Computed values

Compound; System; Functional; Remark; Result
reaction CCHCH2CHCCHCHC* + O* → CCHCHCHCCHCHC* + OH* on the Pt(111) surface; -; rev-vdW-DF2; -; "C-H bond length in the transition state (breaking bond) 1.22 Å; H···O distance in the TS geometry (bond making) 1.43 Å; transition-state imaginary-mode wavenumber with immobile slab atoms, sign dropped 656 cm^-1; Bader charge on the adsorbate in the transition state (net) -0.80 e; ZPE(TS) − ZPE(reactant state) -0.13 eV"
Rh(hfac)(CO)2* → Rh(CF3C(O)CC(CF3)O)(CO)2* + H* on Rh(211) at 5.6 NH per nm² precoverage; 1.78 nm² cell, hfac: hexafluoroacetylacetonate; rev-vdW-DF2; -; "C-H bond length in the transition state (breaking bond) 1.65 Å; transition-state imaginary-mode wavenumber with immobile slab atoms, sign dropped 734 cm^-1; Bader charge on the adsorbate in the transition state (net) -1.17 e; ZPE(TS) − ZPE(reactant state) -0.17 eV"
the reaction Ni(dmap)2* → Ni(CH3N(CH3)CH2C(CH3)O)(dmap)* + H* on Al-terminated Ni2Al3(10-11); dmap: 1-dimethylamino-2-propoxide; rev-vdW-DF2; -; "C-H bond length in the transition state (breaking bond) 2.22 Å; transition-state imaginary-mode wavenumber with immobile slab atoms, sign dropped 198 cm^-1; Bader charge on the adsorbate in the transition state (net) -3.72 e; ZPE(TS) − ZPE(reactant state) -0.23 eV"
conversion of Ir(acac)3 adsorbed on Ir(100) to surface-bound Ir(CH3C(O)CHC(CH2)O)(acac)2 plus one hydrogen adatom; acac: acetylacetonate; rev-vdW-DF2; -; "C-H bond length in the transition state (breaking bond) 1.31 Å; transition-state imaginary-mode wavenumber with immobile slab atoms, sign dropped 318 cm^-1; Bader charge on the adsorbate in the transition state (net) -0.28 e; ZPE(TS) − ZPE(reactant state) -0.14 eV"
the reaction Rh(CH2CHCH2)(CO)2* → Rh(CH2CCH2)(CO)2* + H* on Si-terminated MnP-type RhSi(011) (axes b < a < c) precovered with 7.6 CH3 per nm²; 1.58 nm² cell; rev-vdW-DF2; "the barrier may be far too high, as the path may not begin at the reactant's lowest pose; the layer rearranges into a higher form than its reference, and a lower one may exist; the search may have missed a lower arrangement of the layer; the barrier may be too low, as DFT didn't follow the whole path"; "C-H bond length in the transition state (breaking bond) 1.43 Å; transition-state imaginary-mode wavenumber with immobile slab atoms, sign dropped 834 cm^-1; Bader charge on the adsorbate in the transition state (net) -1.08 e; ZPE(TS) − ZPE(reactant state) -0.21 eV"
surface reaction CH3CHCH2* → CH3CCH2* + H* over η2-CuAl(001) (Al/Cu termination, b < c < a setting); -; rev-vdW-DF2; -; "C-H bond length in the transition state (breaking bond) 1.96 Å; transition-state imaginary-mode wavenumber with immobile slab atoms, sign dropped 493 cm^-1; Bader charge on the adsorbate in the transition state (net) -1.54 e; ZPE(TS) − ZPE(reactant state) -0.17 eV"
CH3CH(CH3)NCHCH3* → CH3CH(CH3)NCCH3* + H* on Al/Cu-terminated θ-CuAl2(101); -; rev-vdW-DF2; -; "C-H bond length in the transition state (breaking bond) 1.54 Å; transition-state imaginary-mode wavenumber with immobile slab atoms, sign dropped 919 cm^-1; Bader charge on the adsorbate in the transition state (net) -1.28 e; ZPE(TS) − ZPE(reactant state) -0.17 eV"
reaction Zr(MeCp)* → Zr(cyclo[C(CH3)CHCCHCH])* + H* on Al-terminated D023-ZrAl3(110); -; rev-vdW-DF2; -; "C-H bond length in the transition state (breaking bond) 1.62 Å; transition-state imaginary-mode wavenumber with immobile slab atoms, sign dropped 1193 cm^-1; Bader charge on the adsorbate in the transition state (net) -0.41 e; ZPE(TS) − ZPE(reactant state) -0.20 eV"
H* release from Mo((CH3)3CN)2(N(CH3)2)2* to form Mo((CH3)3CN)2(CH3NCH2)(N(CH3)2)* on Mo(110) bearing a coadsorbed Si layer of 14.3 atoms per nm²; periodic surface cell of 1.75 square nanometres; rev-vdW-DF2; -; "C-H bond length in the transition state (breaking bond) 1.54 Å; transition-state imaginary-mode wavenumber with immobile slab atoms, sign dropped 1322 cm^-1; Bader charge on the adsorbate in the transition state (net) -0.91 e; ZPE(TS) − ZPE(reactant state) -0.21 eV"
the reaction CH3C(N)NCH2O* + O* → CH3C(N)NCHO* + OH* on Cu(111); -; rev-vdW-DF2; -; "C-H bond length in the transition state (breaking bond) 1.29 Å; H···O distance in the TS geometry (bond making) 1.42 Å; transition-state imaginary-mode wavenumber with immobile slab atoms, sign dropped 1346 cm^-1; Bader charge on the adsorbate in the transition state (net) -2.01 e; ZPE(TS) − ZPE(reactant state) -0.16 eV"
CH3CH2I(ads) → CH2CH2I(ads) + H(ads) on acetylacetonate-covered Ru(0001) (2.5 ligands/nm²); 1.59 nm² cell, acac: acetylacetonate; rev-vdW-DF2; the barrier may be too high, as the path starts above the reactants' lowest state; "C-H bond length in the transition state (breaking bond) 1.57 Å; transition-state imaginary-mode wavenumber with immobile slab atoms, sign dropped 908 cm^-1; Bader charge on the adsorbate in the transition state (net) 0.01 e; ZPE(TS) − ZPE(reactant state) -0.15 eV"
reaction Ni(CH2CHCH2)(Cp)* → Ni(CH2CCH2)(Cp)* + H* on Si-terminated NiSi2(111) precovered with 7.8 Cl per nm²; periodic surface cell of 1.15 square nanometres; rev-vdW-DF2; "the surface itself rearranges; the layer rearranges into a higher form than its reference, and a lower one may exist"; "C-H bond length in the transition state (breaking bond) 1.88 Å; transition-state imaginary-mode wavenumber with immobile slab atoms, sign dropped 500 cm^-1; Bader charge on the adsorbate in the transition state (net) -0.31 e; ZPE(TS) − ZPE(reactant state) -0.21 eV"
splitting of surface-bound CH3C(CH2)NCH2 into surface-bound CH3C(CH2)NCH and one hydrogen adatom on the nickel/silicon-terminated (010) face of NiSi (b the shortest axis, c the longest); -; rev-vdW-DF2; -; "C-H bond length in the transition state (breaking bond) 1.80 Å; transition-state imaginary-mode wavenumber with immobile slab atoms, sign dropped 744 cm^-1; Bader charge on the adsorbate in the transition state (net) -1.64 e; ZPE(TS) − ZPE(reactant state) -0.17 eV"
elementary step cyclo[C(CCH2)CHCHCHCH]* → cyclo[C(CCH2)CCHCHCH]* + H* on the Co/Si-terminated CoSi2(110) surface; -; rev-vdW-DF2; -; "C-H bond length in the transition state (breaking bond) 1.67 Å; transition-state imaginary-mode wavenumber with immobile slab atoms, sign dropped 745 cm^-1; Bader charge on the adsorbate in the transition state (net) -1.77 e; ZPE(TS) − ZPE(reactant state) -0.11 eV"
the reaction CH2CCC* → CHCCC* + H* on Sc/Si-terminated ScSi(010) (axes c < a < b); -; rev-vdW-DF2; -; "C-H bond length in the transition state (breaking bond) 1.77 Å; transition-state imaginary-mode wavenumber with immobile slab atoms, sign dropped 918 cm^-1; Bader charge on the adsorbate in the transition state (net) -2.72 e; ZPE(TS) − ZPE(reactant state) -0.19 eV"
reaction Ru(C6H6)(chd)* → Ru(cyclo[CH2CHCHCHCHCH])(C6H6)* + H* on Al/Ru-terminated RuAl(110); chd: 1,3-cyclohexadiene; rev-vdW-DF2; the barrier may be too low, as DFT didn't follow the whole path; "C-H bond length in the transition state (breaking bond) 1.65 Å; transition-state imaginary-mode wavenumber with immobile slab atoms, sign dropped 701 cm^-1; Bader charge on the adsorbate in the transition state (net) 0.04 e; ZPE(TS) − ZPE(reactant state) -0.16 eV"
reaction Co(acac)3* → Co(CH3C(O)CHC(CH2)O)(acac)2* + H* on Co/Si-terminated CoSi(100) precovered with 5.1 Cl per nm²; 1.56 nm² cell, acac: acetylacetonate; rev-vdW-DF2; -; "C-H bond length in the transition state (breaking bond) 1.61 Å; transition-state imaginary-mode wavenumber with immobile slab atoms, sign dropped 869 cm^-1; Bader charge on the adsorbate in the transition state (net) -0.77 e; ZPE(TS) − ZPE(reactant state) -0.16 eV"
reaction Ti(CH3CH(CH3)O)4* → Ti(CH3CH(CH3)O)3(CH3C(CH3)O)* + H* on Si-terminated C54-TiSi2(111) precovered with 7.7 Cl per nm²; periodic surface cell of 1.82 square nanometres; rev-vdW-DF2; "the surface itself rearranges; the layer rearranges into a higher form than its reference, and a lower one may exist; may include a further rebuilding of the surface"; "C-H bond length in the transition state (breaking bond) 1.84 Å; transition-state imaginary-mode wavenumber with immobile slab atoms, sign dropped 470 cm^-1; Bader charge on the adsorbate in the transition state (net) -0.50 e; ZPE(TS) − ZPE(reactant state) -0.14 eV"
reaction C6H6* → cyclo[CCHCHCHCHCH]* + H* on Si-terminated Mo3Si(110) precovered with 17.7 Si per nm²; periodic surface cell of 1.35 square nanometres; rev-vdW-DF2; the search may have missed a lower arrangement of the layer; "C-H bond length in the transition state (breaking bond) 1.34 Å; transition-state imaginary-mode wavenumber with immobile slab atoms, sign dropped 788 cm^-1; Bader charge on the adsorbate in the transition state (net) -0.49 e; ZPE(TS) − ZPE(reactant state) -0.18 eV"
reaction HfCp2Cl2* → Hf(cyclo[CCHCHCHCH])CpCl2* + H* on Si-terminated HfSi(210) (axes b < c < a); -; rev-vdW-DF2; -; "C-H bond length in the transition state (breaking bond) 1.52 Å; transition-state imaginary-mode wavenumber with immobile slab atoms, sign dropped 975 cm^-1; Bader charge on the adsorbate in the transition state (net) -0.86 e; ZPE(TS) − ZPE(reactant state) -0.18 eV"